Calculated properties

When Al3 B16 Li2 Mn3 (space group #191) is calculated with r²SCAN, the V/N is 8.3 Å^3/atom.
We ran r²SCAN on Al1 Ba1 In2 Sn1 (space group #107) and found that its V/N is 29.0 Å^3/atom.